r2SCAN gives Co substituting for Si at the coincidence interface of B20 CoSi(001) with Ti-terminated TiN(111) (substituting on the most open Si site, one antisite atom per 1.15 nm², matched at 6:15 surface cells, rotated by 0°, TiN strained by 1.5% and -2.4%) (remark: not checked against measurements; an idealized interface, with no sites tried inside the TiN; the host has moments that may be an artifact; the interface was relaxed in a higher electronic state) an E_seg relative to a substitutional site in bulk CoSi (negative if bound) of -0.86 eV.
r2SCAN predicts that substitutional C on the Si site at the CSL interface of B20-type CoSi(001) against O-terminated α-quartz SiO2(0001) (solute on an Si site 1.2 Å from the interface, one per 1.54 nm², 8:7 cell match, 0° rotation, SiO2 strain 2.9% and 1.8%) (remark: not checked against measurements; an idealized interface, with no sites tried inside the SiO2; the partner has distorted; the host has moments that may be an artifact; the interface was relaxed in a higher electronic state) has an E_seg relative to a substitutional site in bulk CoSi (negative if bound) of -2.00 eV.